DFT results

crystal  space group  case  theory  remark  result
InGaZnO<sub>4</sub> quenched into the amorphous state at 3 K ps⁻¹  -  O atom (bonded to 2 Ga and 1 Zn; to 3 Ga and 1 Zn without the defect; 3.03 Å from the defect) at an O vacancy holding one H (charge +1; as H on metal; the missing O was bonded to 2 In and 1 Ga; nearest metals Ga at 1.9 Å, In at 2.0 Å, In at 2.4 Å, Ga at 3.3 Å and Zn at 3.4 Å)  LAK on r2SCAN geometries  such values missed their lab check; a learned potential made the glass  ¹⁷O quadrupole coupling constant (C_Q) 3.17 MHz
zinc-blende GeSi  #216  carbon–vacancy complex (C<sub>Si</sub>–V<sub>Si</sub>), atomically ordered alloy, net magnetization 0 μB/cell (q = 0), 1 μB/cell (q = -1)  DFT (r2SCAN)  the same atoms are lower as another defect; the spin is unsure  generalized coordinate change ΔQ, charge states 0/-1 3.76 amu^½ Å; peak atomic displacement for the 0/-1 charge-state pair 0.17 Å
amorphous In-Ga-Zn oxide (In:Ga:Zn = 1:3:2)  -  In atom (neighbours O at 1.98, 2.07, 2.11 and 2.11 Å; nearest metal Zn at 3.07 Å; 2.64 Å from the defect) at an O vacancy (charge +1; the missing O was bonded to 1 In, 1 Ga and 2 Zn; nearest metals Ga at 1.6 Å, Zn at 1.8 Å, In at 2.6 Å, Zn at 2.8 Å and Ga at 3.4 Å)  LAK on r2SCAN geometries  a learned potential made the glass; this form is never the stable one in HSE06  s-orbital spin population in the atom's PAW sphere -0.002 electrons; p-orbital spin population in the atom's PAW sphere -0.003 electrons; on-site d spin population (PAW sphere) 0.001 electrons
monoclinic HfO2  P21/c  interstitial Ta, net spin 1 μB at charge 0 and 0 μB at charge -1  r2SCAN + one-dimensional multiphonon theory with HSE06 coupling  such values missed their lab check badly, and real capture can be far faster  electron capture cross section by direct multiphonon emission at room temperature for the defect in charge state 0 2.9e-15 cm²
cleavage of iodine from surface-bound AlF<sub>2</sub>I, with AlF<sub>2</sub> and I both staying adsorbed, on Al<sub>3</sub>Ti(110) terminated by aluminum  -  -  optB88-vdW//rev-vdW-DF2  this method puts whole depositions too far uphill  reaction energy with each species adsorbed separately 0.26 eV
wurtzite GaN with Y on 33.3% of the cation sites  -  (0001) film at -2% biaxial strain, one quasi-random Ga32Y16N48 cell, single domain  DFT (r2SCAN)  not checked against measurements  stress-form piezoelectric constant (e33) 1.25 C/m²; stress-form piezoelectric constant (e31) -0.75 C/m²; stress-form piezoelectric constant (e15) -0.55 C/m²; effective piezoelectric stress coefficient e<sub>31</sub>,f of a clamped film -1.38 C/m²
pyridine adsorbed on α-cristobalite SiO2(101) with 4.9 F per nm²  -  coverage 0.61 per nm², intact  r2SCAN+rVV10  -  min. d(N–Si), adsorbate N to surface Si 2.11 Å
gas-phase reaction HfCl3(NHMe) → HfCl3 + NHMe  -  -  r2SCAN-D4//PBE0-D3(BJ)  not checked against measurements  enthalpy of bond dissociation at 298 K 402.5 kJ mol⁻¹
a-Al<sub>2</sub>O<sub>3</sub> between two Mo(110) contacts (6.2 extra O/nm²)  -  Al atom (bonded to 6 O at 1.88 to 2.02 Å; 3.0 Å into the amorphous Al2O3 from the electrode's outer plane) in a stack  DFT (r2SCAN)  one small model of the interface; the stack has a lower, rebuilt form  q<sub>Bader</sub>(Al) in the ground state 2.60 e; electron gain on the core-hole atom in bands within about 1 eV of the Fermi level 0.01
V_O near the a-HfO<sub>2</sub>/a-In<sub>2</sub>O<sub>3</sub> interface  -  a-HfO<sub>2</sub> side of interface 1, d = 5.4 Å  hybrid DFT (HSE06)  one site in one model; one charge is only metastable; a nearby site is lower; a lower state of another sort isn't counted; a lower structure may be missing; this method missed its lab check  trap energy E<sub>T</sub> − E<sub>V</sub> for the +2/+1 transition, with respect to the a-In<sub>2</sub>O<sub>3</sub> valence band 3.68 eV; trap energy E<sub>T</sub> − E<sub>V</sub> for the +2/0 transition, with respect to the a-In<sub>2</sub>O<sub>3</sub> valence band 3.33 eV
the reaction cyclo[C(CH2)CHCHCHCH]* + O* → cyclo[C(CH)CHCHCHCH]* + OH* on Rh(211)  -  -  harmonic transition-state theory on rev-vdW-DF2  this method missed its lab check on barriers  base-10 logarithm of the per-site forward rate constant in s⁻¹ at 200 °C and unit coverages 1.3; base-10 logarithm of the per-site forward rate constant in s⁻¹ at 300 °C and unit coverages 3.3; base-10 logarithm of the per-site forward rate constant in s⁻¹ at 400 °C and unit coverages 4.8; log10 of the site-normalized backward rate constant in s⁻¹ at unit coverages, 300 °C 4.7
Si(100)-(2×1) with the dangling bond of every dimer atom saturated by one F  -  F atom (bonded to Si of the surface; one of 2 alike) of reacted XeF2 (split into Xe (with no bond to the surface) and 2 × F (on Si)), adsorbate coverage of 0.85 per nm²  r2SCAN ΔSCF on r2SCAN+rVV10 geometries  its lab check passed, but had no case like this; other products may be lower  F 1s XPS peak position on a binding-energy scale zeroed at the adsorbate-free surface's vacuum level and calibrated with one measured line 692.10 eV
NH<sub>2</sub>/NH-terminated β-Si<sub>3</sub>N<sub>4</sub>(0001) (6.0 NH<sub>2</sub> nm⁻², 6.0 NH nm⁻²)  -  reaction N-SiCl3* + H → N-SiCl2* + HCl (ligand's removal by a hydrogen atom; following N-H* + SiCl4 → N-SiCl3* + HCl; the grafted Si is bonded to one NH of the surface), surface supercell of 1.50 nm²  transition-state theory on rev-vdW-DF2//r2SCAN+rVV10  not checked against measurements; a lower path may exist  log10(rate/s⁻¹) per free site from the gas at 1 Torr, 100 °C 1.0; log10(rate/s⁻¹) per free site from the gas at 1 Torr, 200 °C 1.9; log10(rate/s⁻¹) per free site from the gas at 1 Torr, 300 °C 2.6; log10(rate/s⁻¹) per free site from the gas at 1 Torr, 400 °C 3.0
Hf3AlN  Cmcm  r2SCAN structure, axes a < c < b  r2SCAN with spin–orbit coupling + Boltzmann transport with a constant mean free path  the same calculation in r2SCAN missed its lab check; so anisotropic that a polycrystal's value can lie far from the mean  apparent charge-carrier density from the modulus of the mean Hall constant at 295 K 1.20 ×10²² cm⁻³; Hall mobility at 295 K divided by the mean free path in nm 3.27 cm² V⁻¹ s⁻¹
pristine Ru(0001) slab  -  band of the in-plane vibration of H bonded to three Ru (the higher in wavenumber of 2 such; one mode per cell) at the reacting site before the step Et* + H* → C2H6 (earlier: C2H6 dissociates at a bond to H), simulation cell of 1.0 nm²  rev-vdW-DF2  such values missed their lab check in r2SCAN+rVV10  wave number (harmonic) 873 1/cm
reaction Cu(iPr-amd)* → Cu* + iPr-amd* on Al-terminated θ-CuAl2(001) precovered with 15.9 Al per nm²  -  1.83 nm² cell, iPr-amd: N,N'-diisopropylacetamidinate  harmonic transition-state theory on rev-vdW-DF2  this method missed its lab check on clean surfaces' barriers; the barrier may be too high, as the path starts above the reactants' lowest state; the saddle has no imaginary mode on a rigid slab; may be too fast, as any rise to the separated fragments isn't counted  decadic logarithm of the forward rate coefficient in s⁻¹ at 200 °C 9.5; decadic logarithm of the forward rate coefficient in s⁻¹ at 300 °C 10.2; decadic logarithm of the forward rate coefficient in s⁻¹ at 400 °C 10.6; log₁₀ of the surface reaction probability per collision from the gas phase at 300 °C 0.0
bare W(110)  -  reaction [C7H18NSi]* + Hf(NMe2)4 → NMe2* + [C7H18NSi]Hf(NMe2)3* (Hf(NMe2)4 = tetrakis(dimethylamido)hafnium) at a full inhibitor layer of (diethylamino)trimethylsilane (bound by SiMe3(NEt2) → SiC7H18N* + ½ H2; 2.0 per nm²), 1.48 nm² cell  r2SCAN+rVV10  an unconfirmed saddle  TS Hf···N distance, shorter reacting contact 2.55 Å; max of the two reacting Hf-N distances at the TS 2.79 Å; reacting N-W distance at the transition state 2.52 Å
a free-standing (001) film of 6 cation layers cut from polar orthorhombic (Pca21) ZrO2  -  polar axis c, with 4 H2O taken up on each face per 27 Å² cell, faces named by its polarization as cut  one-shot HSE06 on r2SCAN+rVV10 orbitals and geometries  the same calculation in r2SCAN+rVV10 missed its lab check; the film left that phase as it relaxed, and what it became depends on the search; rough, as the bare film leaves this phase  E<sub>ads</sub> per H<sub>2</sub>O on the clean slab (negative if exothermic) -0.939 eV
Ta(CH<sub>3</sub>O)(NH)(ads) → Ta(NH)(ads) + CH<sub>3</sub>O(ads) on ε-TaN(10-11) (N termination)  -  -  optB88-vdW//rev-vdW-DF2  the same calculation in rev-vdW-DF2 missed its lab check  activation barrier relative to the adsorbed reactant 0.92 eV
MoF5 adsorbed on Mo/Si-terminated tetragonal MoSi2(110)  -  -  rev-vdW-DF2  -  minimum bond length from adsorbed-species molybdenum to surface silicon 2.53 Å; shortest molybdenum-molybdenum bond from adsorbate to surface 2.98 Å; minimum bond length from adsorbed-species fluorine to surface molybdenum 2.17 Å; d<sub>max</sub>(Mo-F) within the adsorbate 2.02 Å
XeF<sub>2</sub>-adsorbed hydroxylated α-Al<sub>2</sub>O<sub>3</sub> (0001) surface, 15.3 bridging OH groups/nm²  -  molecular adsorption, coverage 0.73 nm⁻²  r2SCAN+rVV10  -  smallest H-acceptor separation among surface-donated O-H···F hydrogen bonds 1.97 Å; largest Δr(Xe–F) upon adsorption 0.050 Å
La_Hf–V_O pair at the 180° domain wall lying in the (100) plane of the polar o-phase (Pca2₁) of HfO<sub>2</sub>  -  with the tetragonal pattern reversed and the polar layers in register, charge +1, defect at (0, 0, 0) and (0.25, -0.25, -0.25) of the non-polar parent's cell, 3-fold O site, one defect per 51 Å² of wall  PBEsol on r2SCAN+rVV10 geometries  not checked against measurements; uncorrected for its images' field, which can attract the wall  absolute value of the defect energy difference between the two domains 0.208 eV
HfO<sub>2</sub> (monoclinic, (001) orientation) on SiO<sub>2</sub> (amorphous)  -  O atom (bonded to 4 Hf at 2.15 to 2.32 Å; 5.4 Å into the monoclinic HfO2 from the interface) in a stack  r2SCAN ΔSCF on HSE06 geometries  atoms' shifts narrowly missed their lab check; one small model of the interface  O 1s core-level shift (CLS) referenced to the mean binding energy within the m-HfO<sub>2</sub> layer 0.28 eV
tetragonal In (indium)  #139  body-centred tetragonal structure, in tension along [100], other stresses relaxed  DFT (r2SCAN)  in r2SCAN the structure is unstable, or nearly so, even before it's strained  bond length d of the most stretched In–In pair at a tensile strain of 0% 3.227 Å; bond length d of the most stretched In–In pair at a tensile strain of 1% 3.259 Å; bond length d of the most stretched In–In pair at a tensile strain of 1.75% 3.284 Å; bond length d of the most stretched In–In pair at a tensile strain of 2.1% 3.296 Å; bond length d of the most stretched In–In pair at a tensile strain of 2.5% 3.308 Å
Al_Hf–V_O pair at the 180° domain wall lying in the (010) plane of the polar o-phase (Pca2₁) of HfO<sub>2</sub>  -  with the tetragonal pattern reversed and the polar layers in register, which is locally Pbca, charge +1, defect at (0, 0, 0) and (0.25, -0.25, -0.25) of the non-polar parent's cell, 3-fold O site, one defect per 53 Å² of wall, wall moving with oxygen staying in its cation tetrahedron  LDA on r2SCAN+rVV10 geometries  not checked against measurements  domain-wall motion barrier without the defect, for the same wall area 1.975 eV
TiSi  Pnma  interstitial O, most stable site, O next to 1 Si and 3 Ti  DFT (r2SCAN)  -  minimum O-Si distance 1.69 Å; minimum O-Ti distance 1.99 Å; O offset from the nearest ideal Si position 1.49 Å
monoclinic Al<sub>3</sub>N<sub>4</sub>Y  #8  phosphorus-on-aluminum substitution (P<sub>Al</sub>), ordered alloy, Wyckoff position 2a, coordinated by 4 N at an average distance of 1.96 Å  DFT (r2SCAN)  -  Q<sub>Bader</sub>(P), q = +2 3.43 e; Q<sub>Bader</sub>(P), q = 0 1.96 e; Q<sub>Bader</sub>(P), q = -2 0.47 e; Q<sub>Bader</sub>(P), q = -3 -0.15 e
Al(CH₃)Cl₂* dissociation to AlCl₂* + CH₃* on RuAl(100)-Al  -  -  rev-vdW-DF2  this method missed its lab check  activation barrier relative to the adsorbed reactant 1.03 eV; transition-state energy referenced to the vapor-phase reactant -1.17 eV
polar Pca2₁ orthorhombic Hf<sub>0.5</sub>Zr<sub>0.5</sub>O<sub>2</sub>  -  Hf<sub>16</sub>Zr<sub>16</sub>O<sub>64</sub> SQS (one configuration), (111) film, in-plane strain +1% biaxial, single domain, long axis labelled 1, polarization axis labelled 3 with its sense taken from the fluorite parent  DFT (LDA)  not checked against measurements  d<sub>33</sub>,eff of a clamped film along the film normal -1.33 pm/V
bare TiN(100)  -  reaction [C5H7O2]* + TiCl4 → Cl* + [C5H7O2]TiCl3* at a full inhibitor layer of acetylacetone (enol) (bound by Hacac → C5H7O2* + ½ H2; 3.4 per nm²), less one molecule per cell,, 1.78 nm² cell, gas at 10 Pa  transition-state theory on rev-vdW-DF2//r2SCAN+rVV10  not checked against measurements; from a constrained structure, not a true saddle; the adsorbed precursor is ionized, so this holds only at about one per cell; with estimated vibrations  log k (base 10, k in s⁻¹) for the surface reaction from the adsorbed state at 250 °C 8.1
reaction 6 RuSi(s) + Si3H8(g) → 3 Ru2Si3(s) + 4 H2(g)  -  -  r2SCAN+rVV10//rev-vdW-DF2  not checked against measurements  reaction energy (electronic) -2.20 eV; Gibbs reaction energy at 200 °C, all gases at 1 bar each -3.56 eV; Gibbs reaction energy at 300 °C, all gases at 1 bar each -3.81 eV; Gibbs reaction energy at 400 °C, all gases at 1 bar each -4.07 eV
4H-silicon carbide  -  4H structure, mean over crystal directions  r2SCAN + Boltzmann transport (3- and 4-phonon scattering)  not checked against measurements  phonon thermal conductivity of the isotopically pure crystal at room temperature 483 W/mK